formula  space group  system  functional  result
Fe13Mn3  P4/mmm  +1.5% biaxial strain in the (001) plane  LDA (VWN)  net magnetic moment 1.86 μB per atom
rhombohedral In<sub>4</sub>Ga<sub>3</sub>P<sub>7</sub>  R3m, no. 160  -  PET-MAD-S 1.6 (machine-learned potential)  formation energy -0.40 eV per atom